interfacial O vacancy in the SiO$_2$/Si(001) model 3, 0.4 Å deep in the a-SiO$_2$ layer measured from interface 1, bonded to 2 Si by HISS (remark: one site in one model; a metastable level in HSE06; the same calculation in HSE06 missed its lab check) => +2/+1 CTL with respect to the VBM of Si 0.38 eV